We ran OFR2 on a (010)-oriented surface of ZrNiGe (Pnma, No. 62) (film thickness 7.7 Å) and found that its N(E) within ~0.2 eV of E_F is 0.836 states/eV per atom. When the (100) surface of Hf2Zr2CN (Cmmm) (15.1 Å film) is calculated with GAM, the N(E) within ~0.2 eV of E_F is 0.608 states/eV per atom. When a (100)-oriented surface of CaRuP (P4/nmm, No. 129) (film thickness 12.1 Å) is calculated with AM05, the N(E) within ~0.2 eV of E_F is 0.666 states/eV per atom. When Nb3Te2 (I4/mmm, No. 139) is calculated with LDA, the N(E) within ~0.2 eV of E_F is 0.512 states/eV per atom.